Computed values

crystal & space group & case & theory & remark & result \\
\hline
Ga2AlN3 & Imm2, #44 & neutral v_Al center, 30-atom host supercell & PBE0@PBE & - & theoretical HOMO-LUMO energy gap ΔEHL 1.562 eV; total spin magnetic moment of the cell 3 μB; maximum site-projected spin moment 0.230 μB \\
InGaSe2 & R3m & Co substituting for In, 1 in 7 & LDA & - & theoretical HOMO-LUMO energy gap ΔEHL 0.000 eV \\
TiHfO4 & F-43m & Er substituting for Hf, 1 in 4 & r2SCANh & - & theoretical HOMO-LUMO energy gap ΔEHL 0.000 eV; total spin magnetic moment of the cell 2.063 μB; maximum site-projected spin moment 2.964 μB \\
Al6As5Sb & P3m1 & Ge substituting for As (site 2 of 5), 20% Ge & PBE & - & theoretical HOMO-LUMO energy gap ΔEHL 0.000 eV \\
AlGa2ScO6 & Cm, #8 & neutral v_Ga center (site 1 of 2), 30-atom host supercell & PBEsol & - & theoretical HOMO-LUMO energy gap ΔEHL 0.000 eV \\
TiZrS4 & P-3m1 & P substituting for S (site 1 of 4), 12.5% P & PBE & - & theoretical HOMO-LUMO energy gap ΔEHL 0.000 eV \\
calcium cyanamide & C2/m, #12 & neutral v_C center, 32-atom supercell at -0.5% (0001) epitaxial strain & HSE06@PBE & - & theoretical HOMO-LUMO energy gap ΔEHL 2.421 eV; maximum site-projected spin moment 0.278 μB \\
Cd5S3Se2 & R3m, #160 & Sb_Se center (site 1 of 2), dopant: Sb, 25% & PBEsol & - & theoretical HOMO-LUMO energy gap ΔEHL 0.000 eV \\
Hg2Cd2SeTe3 & P3m1, #156 & - & PBE & - & theoretical HOMO-LUMO energy gap ΔEHL 0.000 eV \\
InAlN2 & Cm, #8 & As_N center (site 4 of 4), substitution level 1/16 & revTPSS & - & theoretical HOMO-LUMO energy gap ΔEHL 0.000 eV \\
Ge7Si & P3m1 & Mn substituting for Si, 1 in 4 & PBEsol & doubtful: the moment doesn't fit the electron count, so bands are partly filled on this k-mesh & theoretical HOMO-LUMO energy gap ΔEHL 0.000 eV \\
Ge2BiSbS5 & R3m & neutral Sb-on-Bi antisite, 36-atom cell & HSEsol & - & theoretical HOMO-LUMO energy gap ΔEHL 0.058 eV \\